Calculated properties

| formula | space group | method | result |
|---|---|---|---|
| TlScW2O8 | C2/c | r²SCAN | Vzz(Tl) 1.54 ×10²¹ V/m²; (Vxx − Vyy)/Vzz at the Tl site 0.39; Vzz(Sc) 3.52 ×10²¹ V/m²; (Vxx − Vyy)/Vzz at the Sc site 0.51; magnitude of the Sc quadrupole coupling constant 18.7 MHz; highest ν_NQR(Sc) 3.90 MHz |
| CuAg2SbS4 | I-42m | r²SCAN | wavelength at the reflectance minimum 660 nm; reflectivity at the dip wavelength 17 % |
| TiCaN2 | Pna21 | r2SCAN shifted to the HSE06 gap | direct absorption onset at α = 1 μm⁻¹ 3.51 eV; calculated absorption edge offset above Eg 0.40 eV; direct absorption onset at α = 10 μm⁻¹ 3.83 eV; direct-transition absorption coefficient α(589 nm) 0.00 per μm; ideal solar conversion efficiency of a 0.5 micron thick PV cell without phonon-assisted absorption 1.7 % |
| LaAg2Sn2 | P4/nmm | r²SCAN | bulk resistivity times mean free path along the axis where the product is largest 27.5 ×10⁻¹⁶ Ω m² |
| AlCuPt | Fdd2 | r²SCAN | number of electrons in occupied 5d states per Pt atom 9.1; mean energy of the filled platinum 5d states measured from the Fermi level -4.13 eV; number of electrons in occupied 3d states per Cu atom 9.7; mean energy of the filled copper 3d states measured from the Fermi level -3.30 eV; number of electrons in occupied 3p states per Al atom 2.3; mean energy of the filled aluminum 3p states measured from the Fermi level -4.75 eV |
| H2ICl2 | C2/c | r2SCAN+rVV10 | ΔEf -0.46 eV atom⁻¹ |
| Ga2MgSe2S2 | R-3m | r2SCAN+rVV10 | Vzz(Mg) 0.101 ×10²¹ V/m²; (Vxx − Vyy)/Vzz at the Mg site 0.00; magnitude of the Mg quadrupole coupling constant 0.485 MHz; highest ν_NQR(Mg) 0.146 MHz; Vzz(Ga) -7.55 ×10²¹ V/m²; (Vxx − Vyy)/Vzz at the Ga site 0.00 |
| Ba8RhPd3 | C222 | r²SCAN | electron population outside the atomic regions per formula unit 0.25 |
| In3ZnPd4 | P4/mmm | r²SCAN | number of electrons in occupied 4d states per Pd atom 9.4; mean energy of the filled palladium 4d states measured from the Fermi level -3.33 eV; number of electrons in occupied 3d states per Zn atom 10; mean energy of the filled zinc 3d states measured from the Fermi level -7.46 eV; number of electrons in occupied 5s states per In atom 1.0; mean energy of the filled indium 5s states measured from the Fermi level -6.84 eV |
| LaBaNaH6 | P3 | r²SCAN | volume per atom 15.2 A^3/atom |
| cubic perovskite barium ruthenate | - | r²SCAN | rigidity modulus 100 GPa; E 252 GPa; Poisson's coefficient ν 0.26; theoretical density 7.35 g cm⁻³; bulk modulus −V(∂P/∂V) 176 GPa; AU 0.02 |
| SnGa3Mg3 | P63/m | r²SCAN | Bader partial charge averaged over Mg sites 1.48 e; Bader partial charge averaged over Ga sites -0.68 e; Bader partial charge averaged over Sn sites -2.39 e |
| AlPt6Sr2B | R-3m | r²SCAN | real dielectric function ε1(633 nm) -0.39; absorptive part ε2 of the complex permittivity for 633 nm light 24 |
| CaScAu4Zn2 | R-3m | r²SCAN | number of electrons in occupied 3d states per Sc atom 2.0; mean energy of the filled scandium 3d states measured from the Fermi level -2.79 eV; number of electrons in occupied 5d states per Au atom 9.7; mean energy of the filled gold 5d states measured from the Fermi level -4.90 eV; number of electrons in occupied 3d states per Zn atom 10; mean energy of the filled zinc 3d states measured from the Fermi level -7.55 eV |
| SnPd2Ba2 | Immm | HSE06 | calculated bandgap 0.00 eV |
| Zr2PuMg3N6 | C2/m | r²SCAN | volume per atom 12.0 A^3/atom |